DFT results

compound  symmetry  system  method  remark  average distance between the defect C atom and 3 neighboring O atoms [Å]
low quartz (SiO2)  -  substitutional C impurity at the Si site neighboring a substitutional Zr impurity at the Si site, C1-symmetric defect with net charge 0  RPBE at r2SCAN's lattice  the structure may be metastable in r2SCAN  1.392
monoclinic HfO2  P21/c  substitutional C impurity at the O site neighboring a substitutional Sr impurity at the Hf site, q = +4, 3-coordinate O site, point group C1  HSE06 at r2SCAN's lattice  -  1.278